Calculated properties

LaMnTeO6 (C2/c) / r²SCAN+U shifted to the HSE06 gap / optical absorption edge at 1 μm⁻¹ (direct transitions only): 3.01 eV / computed excess of the optical onset over the energy gap: 0.13 eV / optical absorption edge at 10 μm⁻¹ (direct transitions only): 4.71 eV / linear absorption coefficient (direct transitions, 589 nm): 0.00 per μm / ideal PCE at 0.5 μm absorber thickness (direct transitions only): 3.4 %
Mo4O24P7 (No. 2) / HSE06 / computed Eg (direct): 1.19 eV
Br5Ga2Pu (No. 69) / r²SCAN+rVV10 / ΔEf: -1.1 eV per atom
Cl2F2MnRb2 (No. 139) / r²SCAN+U / electron band mass: 0.48 m0
Ag2BaSSe3Ti (No. 1) / r²SCAN+rVV10 / 11 component of the elastic stiffness tensor in Voigt notation: 68.0 GPa / 12 component of the elastic stiffness tensor in Voigt notation: 27.9 GPa / 13 component of the elastic stiffness tensor in Voigt notation: 38.8 GPa / 22 component of the elastic stiffness tensor in Voigt notation: 51.6 GPa / 23 component of the elastic stiffness tensor in Voigt notation: 30.3 GPa / 33 component of the elastic stiffness tensor in Voigt notation: 59.9 GPa
SrAg3In6 (P21/m) / r2SCAN / g(EF): 0.32 per eV per atom
C13H14ClN3O3 (No. 2) / r²SCAN+rVV10 / hole effective mass mh* at 10° from [100]: 16 m0 / hole effective mass at 6° from the normal to the ac plane: 47 m0
K2O12PuW3 (No. 166) / r2SCAN / electron band mass: 1.80 m0
MgIn4SnSe8 (R3m) / HSE06 / computed VBM–CBM gap: 0.0 eV
Al12NiY4 (No. 229) / r2SCAN / volume-specific absorption cross-section σ_abs/V of a small sphere in H₂O (400–700 nm): 11 μm²/μm³ / volume-specific absorption cross-section σ_abs/V of a small sphere in H₂O (700–1350 nm): 4.6 μm²/μm³
HfGa (Pbcm) / r2SCAN / ΔEf: -0.6 eV per atom
Sc6Ga2CO (Fm-3m) / r2SCAN / g(EF): 0.44 per eV per atom
CoNi2Sc8 (No. 12) / r2SCAN / g(EF): 0.81 per eV per atom
IrLa (No. 194) / r2SCAN / 5d-projected electron count per La site in the occupied bands: 2.1 / mean energy of the filled lanthanum 5d states measured from the Fermi level: -2.58 eV / 4f-projected electron count per La site in the occupied bands: 0.2 / mean energy of the filled lanthanum 4f states measured from the Fermi level: -1.96 eV / 5d-projected electron count per Ir site in the occupied bands: 8.1 / mean energy of the filled iridium 5d states measured from the Fermi level: -2.23 eV
BaPb2Cl6 (P-31m) / r²SCAN+rVV10 shifted to the HSE06 gap / refractive index perpendicular to the c axis at 589 nm: 1.92 / n (E ∥ c, λ = 589 nm): 1.88
Th3Ni5 (P-62m) / r2SCAN / reflectance at 450 nm: 54 % / reflectance at 550 nm: 56 % / reflectance at 633 nm: 53 % / reflectance at 650 nm: 53 %
Bi4ErPaSr2 (No. 10) / r²SCAN+rVV10 / ΔEf: -0.9 eV per atom
NbPt6Zn (No. 123) / r2SCAN / nearest-neighbour bond length d(Nb–Pt): 2.76 Å / distance between nearest platinum atoms: 2.76 Å / nearest-neighbour bond length d(Pt–Zn): 2.78 Å
FeSb3Sm (No. 57) / r2SCAN / g(EF): 0.38 per eV per atom
BaFScSe2 (No. 123) / r²SCAN+SOC / band gap Eg including spin-orbit coupling (r2SCAN): 1.29 eV
BiInPd4 (No. 12) / r2SCAN / imaginary dielectric function ε2 (interband only) at 0.5 eV: 64 / imaginary dielectric function ε2 (interband only) at 0.75 eV: 47 / imaginary dielectric function ε2 (interband only) at 1 eV: 36 / imaginary dielectric function ε2 (interband only) at 1.25 eV: 30 / imaginary dielectric function ε2 (interband only) at 1.5 eV: 25 / imaginary dielectric function ε2 (interband only) at 2 eV: 15
BeS3ScTl (No. 63) / r²SCAN shifted to the HSE06 gap / zero-frequency electronic refractive index: 2.49 / ε_inf: 6.22 / n at 589 nm: 2.66 / Δn (long-wavelength limit): 0.057 / birefringence (λ = 589 nm): 0.073 / Abbe number Vd: 11
Ba2GdO6Pa (No. 12), recoil-free γ-ray resonance absorption by gadolinium-155 / r2SCAN / isomer shift δ at the Gd site referred to a source embedded in SmPd3: 0.46 mm/s / Mössbauer quadrupole coupling of gadolinium: -1.98 mm/s / EFG tensor eigenvalue Vzz for Gd: -4.49 ×10²¹ V/m² / EFG asymmetry parameter η at the Gd site: 0.35
Ga3Pt2Zn (No. 26) / r2SCAN / mean interband ε″ (800–2500 nm): 28